Computed values

| Compound | Space group | Functional | ΔE$_{f}$ [eV per atom] |
|---|---|---|---|
| PbSnBe$_{2}$PAs$_{3}$ | P1, triclinic | HSE06 | -0.18 |